Computed values

MoO$_2$I$_2$* → MoOI$_2$* + O* on Mo(111) / harmonic transition-state theory on RPBE//rev-vdW-DF2 (remark: a bond is so stretched that an adsorbate may be little more than its pieces; a lower minimum than the products' lies just after the saddle; it probably has a faster way to split) / log10 of the backward rate constant in s⁻¹ (300 °C, per site at unit coverages) 11.2
reaction SiCl2I2* → SiCl2I* + I* on Si-terminated ZrSi2(021) (axes c < a < b) / harmonic transition-state theory on RPBE//rev-vdW-DF2 (remark: the saddle is mainly another motion than the bond's breaking) / log10 of the backward rate constant in s⁻¹ (300 °C, per site at unit coverages) -0.3 / log10 of the reaction probability per collision from the gas (300 °C) -7.9
RuH(PF$_3$)$_2$* → Ru(PF$_3$)$_2$* + H* on Ru(0001) / harmonic transition-state theory on rev-vdW-DF2 (remark: this method missed its lab check on barriers) / log10 of the backward rate constant in s⁻¹ (300 °C, per site at unit coverages) 10.2
Al(C2H5)2* + TiI4* -> Al(C2H5)2I* + TiI3* on γ-TiAl(110) with Al termination / harmonic transition-state theory on optB88-vdW//rev-vdW-DF2 (remark: the same calculation in rev-vdW-DF2 missed its lab check on barriers; the saddle has no imaginary mode on a rigid slab; the program warned about an electronic state; close to its periodic image, so may depend on the cell's size; a reactant or product has no intact minimum) / log10 of the backward rate constant in s⁻¹ (300 °C, per site at unit coverages) 12.6
the reaction Si2Cl6* → SiCl2SiCl3* + Cl* on Si-terminated CoSi2(111) / harmonic transition-state theory on RPBE//rev-vdW-DF2 / log10 of the backward rate constant in s⁻¹ (300 °C, per site at unit coverages) -1.3 / log10 of the reaction probability per collision from the gas (300 °C) -19.9
reaction Al(dmap)Cl2* → AlCl2* + dmap* on Al/Ni-terminated NiAl(110), dmap: 1-dimethylamino-2-propoxide / harmonic transition-state theory on rev-vdW-DF2 (remark: this method missed its lab check on barriers; DFT didn't follow the whole path) / log10 of the backward rate constant in s⁻¹ (300 °C, per site at unit coverages) 8.7 / log10 of the reaction probability per collision from the gas (300 °C) -0.8
conversion of hexafluoroacetylacetonate and N$_2$H$_4$ to hexafluoroacetylacetone (enol) and NH$_2$NH on rhodium (211) (all species adsorbed), Hhfac: hexafluoroacetylacetone (enol), hfac: hexafluoroacetylacetonate / harmonic transition-state theory on rev-vdW-DF2 (remark: this method missed its lab check on barriers) / log10 of the backward rate constant in s⁻¹ (300 °C, per site at unit coverages) 8.5
reaction Al(CH3)2(Cp)* → Al(CH3)(Cp)* + CH3* on Al-terminated θ-CuAl2(001) / harmonic transition-state theory on optB88-vdW//rev-vdW-DF2 (remark: the same calculation in rev-vdW-DF2 missed its lab check on barriers; a bond is so stretched that an adsorbate may be little more than its pieces) / log10 of the backward rate constant in s⁻¹ (300 °C, per site at unit coverages) 8.1
the reaction SiH3SiH2* → SiH3* + SiH2* on Ni-terminated δ-Ni2Si(100) (axes b < a < c) / harmonic transition-state theory on optB88-vdW//rev-vdW-DF2 (remark: the same calculation in rev-vdW-DF2 missed its lab check on barriers; the barrier may be too low, as DFT didn't follow the whole path) / log10 of the backward rate constant in s⁻¹ (300 °C, per site at unit coverages) 7.7
the reaction Zn(Me-amd)(C2H5)* → Zn(Me-amd)* + C2H5* on Cu(111), Me-amd: N,N'-dimethylacetamidinate / harmonic transition-state theory on RPBE//rev-vdW-DF2 (remark: only an estimate, as no saddle converged; a reactant or product has no intact minimum) / log10 of the backward rate constant in s⁻¹ (300 °C, per site at unit coverages) 9.0
Mo(OH)Cl$_4$(ads) → MoCl$_4$(ads) + OH(ads) on Si-terminated t-MoSi$_2$(112) / harmonic transition-state theory on RPBE//rev-vdW-DF2 (remark: no saddle was found on the path; further bonds break past the saddle) / log10 of the backward rate constant in s⁻¹ (300 °C, per site at unit coverages) 7.9
CH$_3$I* → CH$_3$* + I* on Hf/N-terminated HfN(100) / harmonic transition-state theory on optB88-vdW//rev-vdW-DF2 (remark: the same calculation in rev-vdW-DF2 missed its lab check on barriers; the program warned about an electronic state; no saddle, as the path falls straight to the products; a reactant or product has no intact minimum) / log10 of the backward rate constant in s⁻¹ (300 °C, per site at unit coverages) -10.0
SiH$_2$(CH$_3$)$_2$* → SiH(CH$_3$)$_2$* + H* on Ir(111) / harmonic transition-state theory on r²SCAN+rVV10//rev-vdW-DF2 (remark: the same calculation in rev-vdW-DF2 missed its lab check on barriers; it probably has a faster way to split; no saddle, as the path falls straight to the products; a reactant or product has no intact minimum) / log10 of the backward rate constant in s⁻¹ (300 °C, per site at unit coverages) -1.6
reaction ScBr* → Sc* + Br* on Al/Sc-terminated Al3Sc(111) precovered with 12.1 N per nm², lateral cell area: 1.16 nm² / harmonic transition-state theory on optB88-vdW//rev-vdW-DF2 (remark: the same calculation in rev-vdW-DF2 missed its lab check on clean surfaces' barriers; the surface itself rearranges; the layer rearranges into a higher form than its reference, and a lower one may exist; the layer rearranges into a lower form than its reference; an adsorbed state may be short-lived; the layer has a lower arrangement that the search missed; the barrier may be too high, as the path starts above the reactants' lowest state; the saddle has no imaginary mode on a rigid slab; may include a further rebuilding of the surface) / log10 of the backward rate constant in s⁻¹ (300 °C, per site at unit coverages) 6.2
Nb(CO)$_4$* → Nb(CO)$_3$* + CO* on Si-terminated NbSi$_2$(10$\bar{1}$2) / harmonic transition-state theory on rev-vdW-DF2 (remark: this method missed its lab check on barriers) / log10 of the backward rate constant in s⁻¹ (300 °C, per site at unit coverages) 4.1
MoO$_2$(NH$_2$)Br* dissociation to MoO$_2$(NH)Br* and H* on the Mo/N termination of β-Mo$_2$N(001) / harmonic transition-state theory on r²SCAN+rVV10//rev-vdW-DF2 (remark: the same calculation in rev-vdW-DF2 missed its lab check on barriers; the program warned about an electronic state) / log10 of the backward rate constant in s⁻¹ (300 °C, per site at unit coverages) 2.5
dissociation of adsorbed cyclo[CH(SiI$_3$)CHCHCHCH] into cyclo[CH(SiI$_2$)CHCHCHCH]* and I* on Co/Si-terminated CoSi(100) / harmonic transition-state theory on rev-vdW-DF2 (remark: this method missed its lab check on barriers; a bond is so stretched that an adsorbate may be little more than its pieces; the barrier may be too low, as DFT didn't follow the whole path) / log10 of the backward rate constant in s⁻¹ (300 °C, per site at unit coverages) -6.4
Pt(CH$_3$)$_2$* + H* → Pt(CH$_3$)* + CH$_4$* on the Si-terminated PtSi(011) surface (b < a < c) / harmonic transition-state theory on RPBE//rev-vdW-DF2 (remark: a much lower path may exist) / log10 of the backward rate constant in s⁻¹ (300 °C, per site at unit coverages) -0.7
SiHOCH(CH$_3$)$_2$_ad → SiOCH(CH$_3$)$_2$_ad + H_ad on TiSi$_2$(021) (C49 phase, Si termination, axes b > c > a) / harmonic transition-state theory on RPBE//rev-vdW-DF2 / log10 of the backward rate constant in s⁻¹ (300 °C, per site at unit coverages) 3.2
surface step AlH(CH3)2Cl* + RhCl2* → Al(CH3)2Cl* + RhHCl2* on the Al/Rh-terminated (110) face of RhAl / harmonic transition-state theory on RPBE//rev-vdW-DF2 (remark: close to its periodic image, so may depend on the cell's size; only an estimate, as no saddle converged; further bonds break past the saddle) / log10 of the backward rate constant in s⁻¹ (300 °C, per site at unit coverages) 8.1
breakup of surface-bound SiI$_3$OC(CH$_3$)(CHC(CH$_3$)(O)) into surface-bound acac and SiI$_3$ fragments on the IrSi(011) slab terminated by silicon (bulk cell edges b < a < c), acac: acetylacetonate / harmonic transition-state theory on RPBE//rev-vdW-DF2 (remark: only an estimate, as no saddle converged; further bonds break past the saddle) / log10 of the backward rate constant in s⁻¹ (300 °C, per site at unit coverages) -2.5 / log10 of the reaction probability per collision from the gas (300 °C) -12.8
surface reaction TaCl* + H* → Ta* + HCl* on the Al-terminated Al$_3$Ta(110) surface / harmonic transition-state theory on RPBE//rev-vdW-DF2 / log10 of the backward rate constant in s⁻¹ (300 °C, per site at unit coverages) 12.5
SiCl$_4$* → SiCl$_3$* + Cl* on the Si-terminated tetragonal WSi$_2$(112) surface / harmonic transition-state theory on RPBE//rev-vdW-DF2 (remark: the saddle is mainly another motion than the bond's breaking) / log10 of the backward rate constant in s⁻¹ (300 °C, per site at unit coverages) -6.9 / log10 of the reaction probability per collision from the gas (300 °C) -12.5
AlH(CH$_3$)$_2$* → Al(CH$_3$)$_2$* + H* on Al/Ir-terminated IrAl(110) / harmonic transition-state theory on rev-vdW-DF2 (remark: this method missed its lab check on barriers; it probably has a faster way to split) / log10 of the backward rate constant in s⁻¹ (300 °C, per site at unit coverages) 11.2 / log10 of the reaction probability per collision from the gas (300 °C) 0.0
the reaction CH3CH2CH3* → CH3CHCH3* + H* on N/Ti-terminated TiN(100) / harmonic transition-state theory on RPBE//rev-vdW-DF2 / log10 of the backward rate constant in s⁻¹ (300 °C, per site at unit coverages) 8.1 / log10 of the reaction probability per collision from the gas (300 °C) -20.7
the reaction AlH2* → AlH* + H* on Al/Co-terminated CoAl(110) / harmonic transition-state theory on RPBE//rev-vdW-DF2 / log10 of the backward rate constant in s⁻¹ (300 °C, per site at unit coverages) 12.1
surface reaction cyclo[C(CH$_3$)(SiCl$_2$)CHCHCHCH](ads) → cyclo[C(CH$_3$)(SiCl)CHCHCHCH](ads) + Cl(ads) on ScSi(010) with Sc/Si termination (cell with c < a < b) / harmonic transition-state theory on RPBE//rev-vdW-DF2 (remark: the program warned about an electronic state; a lower minimum than the products' lies just after the saddle) / log10 of the backward rate constant in s⁻¹ (300 °C, per site at unit coverages) 13.1
fragmentation SiI$_3$N(CH$_3$)$_2$(a) → N(CH$_3$)$_2$(a) + SiI$_3$(a) on (210)-oriented TiSi with silicon termination (axis convention b < c < a) / harmonic transition-state theory on RPBE//rev-vdW-DF2 (remark: an adsorbate has partly split; only an estimate, as no saddle converged; further bonds break past the saddle) / log10 of the backward rate constant in s⁻¹ (300 °C, per site at unit coverages) -3.4
the reaction CH3O* → HCHO* + H* on Si-terminated TaSi2(10-12) / harmonic transition-state theory on rev-vdW-DF2 (remark: this method missed its lab check on barriers; the surface itself rearranges) / log10 of the backward rate constant in s⁻¹ (300 °C, per site at unit coverages) 2.1